First-principles data

Task: estimate the optB88-vdW//rev-vdW-DF2 result for the reaction RuCl2(CO)3* + Si* → RuCl(CO)3* + SiCl* on the Ru(0001) surface (remark: the same calculation in rev-vdW-DF2 missed its lab check; only an estimate, as no saddle converged; further bonds break past the saddle).
Answer: activation barrier from the separately adsorbed reactants 0.61 eV

Task: estimate the rev-vdW-DF2 result for the reaction RhCp(CO)2* + O* → RhCp(CO)* + CO2* on Rh(111) (remark: this method missed its lab check; a lower path, on which other bonds change too, may exist).
Answer: activation barrier from the separately adsorbed reactants 1.31 eV

Q: What does optB88-vdW//rev-vdW-DF2 give for the reaction HI* + Br* → HBr* + I* on Mo(110) precovered with 6.2 I per nm² (1.12 nm² cell) (remark: the same calculation in rev-vdW-DF2 missed its lab check on clean surfaces' barriers; only an estimate, as no saddle converged)?
A: The activation barrier from the separately adsorbed reactants is 1.65 eV, the reverse activation barrier from the separately adsorbed products is 1.69 eV and the energy of the transition state less that on the clean surface, both relative to the gas is 2.66 eV.

Q: What does rev-vdW-DF2 give for the reaction CH3NC* + O* → CH2NC* + OH* on the Co(0001) surface (remark: this method missed its lab check)?
A: The activation barrier from the separately adsorbed reactants is 1.14 eV.

Task: estimate the r²SCAN+rVV10//rev-vdW-DF2 result for the reaction Al(CH3)2Cl2* + Rh(PF3)2* → Rh(CH3)(PF3)2* + Al(CH3)Cl2* on Al/Rh-terminated RhAl(110) (remark: the same calculation in rev-vdW-DF2 missed its lab check).
Answer: activation barrier from the separately adsorbed reactants 1.56 eV

Q: What does r²SCAN+rVV10//rev-vdW-DF2 give for the reaction of adsorbed SiH4 with adsorbed F to form adsorbed SiH3 and adsorbed HF on the Si-terminated (111) surface of TiSi2 in the C54 structure (remark: the same calculation in rev-vdW-DF2 missed its lab check; a pose with a barely broken bond is lower; the barrier may be far too high, as the path may not begin at the reactant's lowest pose)?
A: The activation barrier from the separately adsorbed reactants is 1.45 eV.

Q: What does optB88-vdW//rev-vdW-DF2 give for the reaction CH3C(N)NC(CH2)CH2O* + O* → CH3C(N)NC(CH2)CHO* + OH* on the Cu(111) surface (remark: the same calculation in rev-vdW-DF2 missed its lab check)?
A: The activation barrier from the separately adsorbed reactants is 1.18 eV.

Q: What does r²SCAN+rVV10//rev-vdW-DF2 give for the surface reaction SiH4_ads + F_ads → SiH3_ads + HF_ads on Si-terminated Mo3Si(110) (remark: the same calculation in rev-vdW-DF2 missed its lab check)?
A: The activation barrier from the separately adsorbed reactants is 1.83 eV.

Q: What does optB88-vdW//rev-vdW-DF2 give for the reaction H2* + I* → HI* + H* on Si-terminated hexagonal MoSi2(10-11) (remark: the same calculation in rev-vdW-DF2 missed its lab check; the surface itself rearranges; DFT didn't follow the whole path)?
A: The activation barrier from the separately adsorbed reactants is 1.28 eV.

Task: estimate the r²SCAN+rVV10//rev-vdW-DF2 result for the reaction CH3CH* + O* → CH3C* + OH* on Ni(111) (remark: the same calculation in rev-vdW-DF2 missed its lab check).
Answer: activation barrier from the separately adsorbed reactants 1.12 eV

Q: What does RPBE//rev-vdW-DF2 give for the reaction WCl5* + H* → WCl4* + HCl* on the W(110) surface (remark: the barrier may be far too high, as the path may not begin at the reactant's lowest pose; only an estimate, as no saddle converged)?
A: The activation barrier from the separately adsorbed reactants is 2.26 eV.

Q: What does r²SCAN+rVV10//rev-vdW-DF2 give for Si3H8* + F* → SiH3SiH2SiH2* + HF* on the Si-terminated IrSi(011) surface (b < a < c) (remark: the same calculation in rev-vdW-DF2 missed its lab check)?
A: The activation barrier from the separately adsorbed reactants is 1.67 eV.

Task: estimate the optB88-vdW//rev-vdW-DF2 result for the Al(CH3)2 + CuI → Al(CH3)2I + Cu reaction with all species adsorbed on Al-terminated θ-CuAl2(001) (remark: the same calculation in rev-vdW-DF2 missed its lab check).
Answer: activation barrier from the separately adsorbed reactants 0.61 eV

Task: estimate the RPBE//rev-vdW-DF2 result for the conversion of Ta(CH3CH(CH2)CH3)I4* + H* to TaI4* + CH3CH(CH3)CH3* over the Al-terminated (110) surface of Al3Ta.
Answer: activation barrier from the separately adsorbed reactants 0.30 eV

Task: estimate the r²SCAN+rVV10//rev-vdW-DF2 result for the reaction cyclo[C(C)CHCHCHCH]* + O* → cyclo[C(C)CCHCHCH]* + OH* on Ir(111) (remark: the same calculation in rev-vdW-DF2 missed its lab check).
Answer: activation barrier from the separately adsorbed reactants 1.87 eV

Task: estimate the rev-vdW-DF2 result for the reaction RhCl(CO)2* + Si* → Rh(CO)2* + SiCl* on Si-terminated MnP-type RhSi(011) (axes b < a < c) (remark: this method missed its lab check).
Answer: activation barrier from the separately adsorbed reactants 0.82 eV